SbAsTeSe2 (space group No. 160) by r2SCAN+rVV10 → energy separation ΔE to the next valence band 1.33 eV
PbSiF6 (space group R-3m) by r2SCAN → energy separation ΔE to the next valence band 0.37 eV
ScGeTaO6 (space group No. 102) by r2SCAN → energy separation ΔE to the next valence band 0.28 eV
C32H28F6N8O4Zn (space group No. 2) by r2SCAN+rVV10 → energy separation ΔE to the next valence band 0.00 eV